1. Mg4LaIr2 (P42/mnm), (100) surface, 4.2 Å film: BEEF-vdW workfunction 3.65 eV
2. NbW2S3Te3 (Cm): r2SCAN+D3(BJ) E_f -0.64 eV per atom
3. CsRb2LaF6 (C2/m), (010) face, film thickness 10.5 Å: HSE06 calculated direct band gap 6.695 eV
4. WRu2 (I41/amd), (001) face, film thickness 11.7 Å: WC average DOS within approximately ±0.2 eV of the Fermi level 0.895 states/eV per atom
5. CoPtGeSi (Pmc21), gallium replacing cobalt, substitution level 1/8: r2SCAN average DOS within approximately ±0.4 eV of the Fermi level 0.276 states/eV per atom
6. AlNbCN (P3m1), (11-20) surface, 8.1 Å film: r2SCAN average DOS within approximately ±0.2 eV of the Fermi level 0.234 states/eV per atom
7. YB2C (Pbam), (010) face, film thickness 10.2 Å: HSE06 average DOS within approximately ±0.2 eV of the Fermi level 0.181 states/eV per atom
8. MgNi2 (Fd-3m), silver replacing nickel, substitution level 1/16: PBEsol unit cell dimension a 6.792 Å, mean dopant-site bond length (CN = 6) 2.501 Å, volumetric strain based on volume per atom 2.855 %
9. CsRbPdS2 (Imm2), (010) face, film thickness 11.0 Å: HSE03 calculated energy gap 1.23 eV
10. Y2CF2, (11-20)-cut slab, slab thickness of about 7 Å, indexed in the ordered cell, Y atoms nearest the surface replaced with Lu: PBEsol average nearest-neighbor distance ⟨d_NN⟩ 2.238 Å, thickness between the outermost atoms 5.522 Å, nearest-neighbor distance between a substituted site and the rest of the film 2.172 Å
11. Mg8PSe7 (Immm), near configuration: PBEsol+SOC calculated maximum gap around the Fermi energy 1.473 eV, calculated HOMO-LUMO energy gap ΔE_HL 1.473 eV
12. MgTaNi2 (P4/mmm), (110) face, film thickness 4.3 Å: r2SCAN+rVV10 workfunction 4.25 eV
13. ZrCr6Ge6 (P6/mmm): HSE06 average DOS within approximately ±0.4 eV of the Fermi level 0.468 states/eV per atom
14. CoPt2 (P-62m), copper replacing platinum (12-fold site), substitution level 1/18: r2SCAN substitution energy E_sub 0.07 eV
15. Sr2SiO4 (Fddd): rigid-ion Morse (force field) average volume per atom 15.6 Å3/atom
16. Ti2In5 (P4/mbm), niobium replacing titanium, substitution level 1/8: r2SCAN+SOC (remark: doubtful: it includes the strain energy of another functional's geometry) substitution energy E_sub 0.22 eV
17. YSc2In3N6 (P4mm), neutral vacancy on the scandium sublattice (site 1 of 2), 48-atom cell, μ_i = μ_i(pure element): r2SCAN+D3(BJ)-ATM defect formation enthalpy ΔH_f 9.88 eV
18. MnCoSb (Fm-3m): HSE06 average DOS within approximately ±0.4 eV of the Fermi level 0.409 states/eV per atom, degree of spin polarisation around E_F -11.12 %, maximum local spin moment 4.390 μB
19. ordered GeS0.25Se0.75, antimony replacing germanium (site 1 of 3) in a sheet, substitution level 1/16: r2SCAN (remark: doubtful: the k-mesh, or the interpolation on it, may be too coarse) calculated maximum gap around the Fermi energy 0.648 eV
20. TiRuSi (Pnma), (010) face, film thickness 5.9 Å: mTASK workfunction 4.05 eV
21. MgGa2SiN4 (I-42m), (100) face, film thickness 9.1 Å: PBEsol E_vac − E_VBM 5.95 eV
22. Sc4ZnPt7 (Imm2), middle pair: PBEsol (remark: doubtful) E(pair) − E(isolated defects) 0.505 eV
23. Fe2CoAl (F-43m), (110) surface, 9.9 Å film: r2SCAN total magnetic moment per atom 1.63 μ_B/atom
24. Sr2Zn2BiAsF2 (Imma): HSE06 mean As–neighbor distance (4 nearest neighbors) 2.583 Å